{"compound": "α-cristobalite SiO2(101) with 4.9 single silanols per nm²", "system": "band of the symmetric C-H stretch of CH3 bonded to Al (2 modes per cell) at the reacting site after the step O-SiMe3* + AlMe3 → O-AlMe2* + SiMe4 (earlier: SiMe3(NMe2) binds at O-H and loses NMe2 as HNMe2), 1.6 nm² cell", "method": "DFT (PBEsol)", "remark": "such values missed their lab check in r2SCAN+rVV10; the product may have lower forms", "intensity-weighted harmonic frequency ΣI_iω_i/ΣI_i [cm-1]": 2919}
{"compound": "a-InZnO (In:Zn = 1:2)", "system": "O atom (bonded to 1 In and 4 Zn; to 1 In and 3 Zn without the defect; 3.07 Å from the defect) at an O vacancy (charge 0; the missing O was bonded to 2 In and 2 Zn; nearest metals Zn at 1.5 Å, Zn at 1.6 Å, In at 2.3 Å, In at 2.6 Å and Zn at 2.9 Å)", "method": "DFT (r2SCAN)", "remark": "such values missed their lab check; a learned potential made the glass", "¹⁷O NMR quadrupolar coupling parameter C_Q [MHz]": -1.06, "electric field gradient asymmetry parameter": 0.69}
{"compound": "H/Si0.5Ge0.5(100)-(2×1) at a coverage of one H on each dimer atom", "system": "etch step (*Ge)(*Si)(*SiH)GeH + H2O(g) → (*Ge)(*SiH)GeH(OH) + *SiH (H2O breaking the Ge-Si back bond), at the Ge that starts bonded to H at 1.54, Si at 2.40, Si at 2.46 and Ge at 2.44 Å, whose 2.40 Å bond breaks, 1.22 nm² cell", "method": "RPBE//r²SCAN+rVV10", "remark": "not checked against measurements; one random arrangement of the alloy", "initial-state adsorption energy E_ad (negative for binding) [eV]": 0.12, "relative energy of the product (separated reactants = 0) [eV]": 0.95}
{"compound": "one Ar atom on free-standing monolayer 1H-WSe2 with a double Se vacancy spanning both faces at minimum separation", "system": "at the transition state for passing through", "method": "r²SCAN+rVV10", "remark": "bonds of the sheet break open; new bonds form within the sheet", "vertical distance from the central plane of the sheet [Å]": 0.93, "off-center distance from the middle of the defect, parallel to the surface [Å]": 0.72, "q_Bader(Ar) [e]": -0.09, "nearest-neighbour Ar(guest)–W(sheet) separation [Å]": 2.64, "hole enlargement (displacement away from the guest in the sheet plane, averaged over the nearest atoms) [Å]": 0.84, "maximum displacement magnitude u_max among sheet atoms [Å]": 1.78}
{"compound": "Br/Si(111), coverage 10.4 Br nm⁻², adsorbed on the clean 2×2 adatom/rest-atom reconstruction", "system": "reaction 1/2 Br2(g) → Br(surface), 1.53 nm² cell", "method": "rev-vdW-DF2//r²SCAN+rVV10", "remark": "r2SCAN+rVV10 missed its lab check on metals; a rebuilt layer, which a real surface needn't reach", "mean differential reaction energy over the range from zero to this coverage [eV]": -1.86, "mean ΔE_rxn from 7.8 nm⁻² up to this coverage [eV]": -1.07}
{"compound": "amorphous In-Ga-Zn-O (In:Ga:Zn = 1:4:1)", "system": "Ga atom (bonded to 4 O at 1.81 to 1.89 Å), defect-free, quenched sample 6", "method": "HSE06 on r²SCAN geometries", "remark": "such values missed their lab check; a learned potential made the glass", "gallium-71 quadrupolar coupling C_Q [MHz]": -11.9}
{"compound": "(0001) face of beta-Si3N4 carrying 6.0 OH and 6.0 NH groups per square nanometer", "system": "etch step (*N)2(*NH)Si(OH) + HF(g) + HF(g) → (*N)(*NH)SiF(OH) + *NH + HF(g) (HF breaking the Si-N back bond (to *N), with a second HF as the proton's relay), 1.50 nm² cell", "method": "HSE06-D3(BJ)//r²SCAN+rVV10", "remark": "r2SCAN+rVV10 missed its lab check on barriers; a higher saddle may lie on the way; the saddle may be that of another motion; the surface is metastable, as it has a lower form", "activation barrier relative to the adsorbed reactants [eV]": 1.37, "ΔE_TS vs. isolated reactants [eV]": 0.28, "ΔE‡_rev (adsorbed products → TS) [eV]": 0.75}
{"compound": "fcc gold", "system": "C interstitial defect, in the lowest form on its migration path", "method": "DFT (PBEsol)", "remark": "this method missed its lab check", "relaxation volume [Å3]": 12.5}
{"compound": "an adlayer of CH on Al-terminated NiAl(100)", "system": "1.0 nm² cell", "method": "rev-vdW-DF2", "electron work function at a surface coverage of 9.0 nm⁻² [eV]": 3.73, "mean Bader charge per adsorbate at 9.0 per nm² [e]": -2.07, "electron work function at a surface coverage of 10.0 nm⁻² [eV]": 3.57, "mean Bader charge per adsorbate at 10.0 per nm² [e]": -2.03, "electron work function at a surface coverage of 12.1 nm⁻² [eV]": 3.42, "mean Bader charge per adsorbate at 12.1 per nm² [e]": -1.97}
{"compound": "H2O2 oxidation of the Si–H bond of the Si model cluster Si(SiH3)3–H in water", "system": "3 further explicit waters, etchant at 1 mol/L, one-step oxidation", "method": "DLPNO-CCSD(T)/CBS//B3LYP-D4 plus ωB97M-V/SMD solvation", "remark": "this method missed its lab check", "Gibbs free energy of activation ΔG‡ at 25 °C for the greatest climb from the reactants or any previously reached minimum [kJ mol⁻¹]": 151.6, "decadic logarithm of the Eyring–Polanyi rate per bond in s⁻¹ at 25 °C with etchant at 1 mol dm⁻³": -13.8}
{"compound": "Mo(110)/m-HfO2(010)/Mo(110) (+5.6 O/nm²)", "system": "O atom (bonded to 1 Mo at 2.01 Å and 2 Hf at 2.03 to 2.05 Å; 2.9 Å from the defect's centre; 1.9 Å into the monoclinic HfO2(010) from the electrode's outer plane) at N on O's site (1.7 Å into the monoclinic HfO2(010) from the electrode's outer plane) in a stack", "method": "r²SCAN ΔSCF", "remark": "atoms' shifts narrowly missed their lab check; one small model of the interface; the shift's zero is unsure by a few tenths of an eV", "ΔE_B(O 1s) with respect to the mean E_B 3 to 5.5 Å from the metal in monoclinic HfO2(010) without the defect [eV]": -1.10}
{"compound": "shorted metal-ferroelectric-metal structure of Pca2_1 Hf0.5Zr0.5O2(001) with W(110) as top and bottom electrodes", "system": "8 cation planes thick, ordered alloy, at +2% biaxial strain, bcc W strained to fit the film, abrupt single-domain model, polarization counted from cubic fluorite", "method": "LDA on r²SCAN+rVV10 geometries", "remark": "not checked against measurements", "out-of-plane electric field E_film (negative if opposed to the polarization P) [MV/cm]": 3.4}
{"compound": "hydroxylated bixbyite In2O3(111), with 3.4 bridging OH per nm²", "system": "Hf atom (in Cl3Hf; bonded to 3 Cl, and to 3 O of the surface) of reacted HfCl4 (split into Cl3Hf (on In and O) and Cl (on In)), coverage 0.56 per nm²", "method": "r²SCAN ΔSCF on r²SCAN+rVV10 geometries", "remark": "not checked against measurements; other products may be lower; less sure for a transition metal in a compound", "Hf 4f7/2 binding energy shift relative to Hf bonded to 4 Cl in gas-phase HfCl4 [eV]": -3.16, "Hf 4f7/2 BE shift, initial-state part (reference: Hf bonded to 4 Cl in gas-phase HfCl4) [eV]": -1.89, "screening term in ΔE_B(Hf 4f7/2) relative to Hf bound to 4 Cl in HfCl4(g) [eV]": -1.27}
{"compound": "wurtzite gallium nitride", "system": "defect pair of Cd incorporated on the Ga sublattice and S incorporated on the N sublattice, in its lowest form at each charge", "method": "HSEsol", "remark": "not checked against measurements", "relaxation volume at charge +1, Fermi level at the top of the valence band [Å3]": 19.4, "trace of the relaxation volume tensor for q = +1, E_F at the CBM [Å3]": 25.3, "∂E^f/∂ε_biax, (001) plane, tensile ε > 0, q = +1, E_F = VBM [meV/%]": -359, "dE_f/dε for uniaxial stress ∥ [100] (ε > 0 in tension, q = +1, E_F = E_VBM, min. over orientations) [meV/%]": -141, "upper limit over orientations of the formation energy vs. tensile strain slope, uniaxial stress along [100], charge +1, Fermi energy at the valence band edge [meV/%]": -106}
{"compound": "a-InGaO (In:Ga = 1:1)", "system": "O atom (bonded to 2 In and 1 Ga at 1.86 to 2.18 Å), defect-free, quenched sample 6", "method": "HSE06 on r²SCAN geometries", "remark": "such values missed their lab check; a learned potential made the glass", "¹⁷O NMR quadrupolar coupling parameter C_Q [MHz]": 5.87}
{"compound": "beta-silicon carbide", "system": "vanadium incorporated on the Si sublattice, 3C polytype, charge 0, spin 1/2, about D2d symmetry, nucleus: Si with 4 C at 1.88 to 1.89 Å, 3.09 Å from the atom with the most spin, mean of 4 alike", "method": "hybrid DFT (HSE06)", "remark": "the isotropic part lacks core polarization", "smallest-magnitude principal value of the ²⁹Si hyperfine tensor [MHz]": 0.25, "²⁹Si A-tensor principal component of second-largest magnitude [MHz]": -0.47, "silicon-29 hyperfine interaction along the principal axis of strongest coupling [MHz]": -1.35}
{"compound": "bare Mo(110)", "system": "one impact of a neutral 75 eV Ar atom, incident along the normal, aimed at a point 0.1 Å from the highest Mo atom, on a line that passes 0.10 Å from Mo at the top and 1.47 Å from Mo 2.1 Å below the top, slab at 0 K, depths below the host's highest atom, negative above it", "method": "r²SCAN molecular dynamics", "remark": "one trajectory, not a mean", "depth z of the projectile 22.6 fs into the simulation [Å]": -1.25, "depth z of the projectile 30.3 fs into the simulation [Å]": -1.86, "depth z of the projectile 37.5 fs into the simulation [Å]": -2.48, "depth z of the projectile 44.8 fs into the simulation [Å]": -3.10, "depth z of the projectile 52.1 fs into the simulation [Å]": -3.72}
{"compound": "inward diffusion of H at the Ru(10-10) surface", "system": "the most weakly bound atom of an adsorbed layer of 14.4 H atoms/nm² (10 per cell), with the others left on the surface, from its most stable site up to 2.15 Å deep to that 2.15 to 4.3 Å deep", "method": "RPBE on rescaled rev-vdW-DF2 geometries", "remark": "not checked against measurements", "zero-point-exclusive overall barrier height [eV]": 0.66}
{"compound": "amorphous InGaZnO4 quenched at 3 K/ps", "system": "Zn atom (bonded to 4 O; 2.74 Å from the defect) at interstitial H (charge +1; as a hydroxyl; nearest metals In at 2.6 Å, In at 2.6 Å, In at 2.6 Å, Zn at 2.7 Å and Zn at 3.0 Å)", "method": "HSE06 on r²SCAN geometries", "remark": "such values missed their lab check; a learned potential made the glass", "C_Q (e²qQ/h) of ⁶⁷Zn [MHz]": 19.4}
{"compound": "Cu diffusion along the Σ9 (221)[1-10] STGB in fcc Ir", "method": "DFT (r2SCAN)", "remark": "this method missed its lab check", "segregation energy referenced to the solute's lowest-energy site in bulk Ir (negative values favor segregation) [eV]": -0.21}
{"compound": "Pd(111) with one top-layer Pd atom replaced by Ir", "method": "r²SCAN+rVV10 on rescaled rev-vdW-DF2 geometries", "remark": "the same calculation in rev-vdW-DF2 missed its lab check on pure metals", "substitution energy of Ir for Pd relative to bulk Ir and bulk Pd [eV]": 0.86, "seg. energy (ref. like site at depth 4.5 Å, negative favors this site) [eV]": 0.45}
{"compound": "bare cubic TaN(100), distorted", "system": "C atom (bonded to 3 H and C; one of 3 alike) of intact adsorbed dicobalt hexacarbonyl tert-butylacetylene, coverage 0.65 per nm²", "method": "r²SCAN on r²SCAN+rVV10 geometries", "remark": "the thin slab distorts; the surface is metastable, as it has a lower form; a lower magnetic state wasn't used; partly dissociated, with a bond stretched by over 18%; the hole is probably overscreened in this small cell; a charge-transfer final state, so the main line may lie higher", "Q_Bader of C (final state, incl. core-hole charge) [e]": -1.07, "core-hole-induced increase in the adsorbate's Bader electron count (overestimates CT)": 0.69}
{"compound": "Ge4Se3S", "space_group": "P-1", "system": "Zn on Ge's site, an ordered alloy, on the 2i site with 1 S + 2 Se neighbours at a mean 2.53 Å, with the pure elements as reservoirs", "method": "hybrid DFT (HSE06)", "remark": "not checked against measurements", "defect formation energy at mid-gap [eV]": -0.57, "q minimizing the formation energy E_f(q) at E_F = E_g/2 above the VBM [e]": 0.00, "formation energy (charge 0, Fermi level at VBM) [eV]": -0.57, "formation energy (charge -2, Fermi level at VBM) [eV]": 2.02}
{"compound": "the gas-phase ligand exchange RhHF5 + BH3 → RhH2F4 + BH2F", "method": "ωB97M-V//ωB97X-D3(BJ)", "remark": "not checked against measurements; a species has a lower, rearranged form; a species is a high-lying quartet, not what would really form", "heat of reaction ΔH at 298 K [kJ mol⁻¹]": -230.2, "reaction free energy ΔG at 100 °C and 1 bar [kJ mol⁻¹]": -238.7, "reaction free energy ΔG at 200 °C and 1 bar [kJ mol⁻¹]": -241.4, "reaction free energy ΔG at 300 °C and 1 bar [kJ mol⁻¹]": -244.2, "reaction free energy ΔG at 400 °C and 1 bar [kJ mol⁻¹]": -247.2}